Calculated properties

MACE-MPA-0 (machine-learned potential) gives Ba2CaPbO (space group No. 123) (remark: doubtful: the cell and its end members may not have kept one structure) an energy of mixing from Ba3PbO and Ca3PbO in the Pm-3m structure of 52.76 meV/atom.